First-principles data

Within r2SCAN+rVV10, the band of the antisymmetric stretch of H bonded to two Si (one mode per cell) at the reacting site after the step Si2H5* → SiH* + SiH4(g) (at two bonded surface atoms (Si-Si2H5 and Si-H)) on (110)-oriented silicon with hydrogen surface termination outside the reaction site (lateral cell size 1.3 nm²) (remark: the product may have lower forms) is found to have a band position (harmonic approximation) of 1332 cm^-1 and a harmonic vibrational frequency upon H-to-D isotopic substitution of 944 cm^-1. Within PBEsol at r2SCAN's lattice, F on O's site next to Sn on Si's site in α-quartz SiO2 [P3221] (charge +1, C1 symmetry, local vibrational mode: the only one, mainly a stretch of Si-F, in a phonon gap) (remark: its lab check passed, but had no case like this; may lie within the host's longitudinal optical band) is found to have a harmonic wavenumber ν̃ of 888 cm^-1.